DFT results

the Ru-Cu-Co compound Ru3Cu2Co7 in P3m1 was studied in PET-OMat-S (machine-learned potential), where its energy of formation equals 0.14 eV per atom.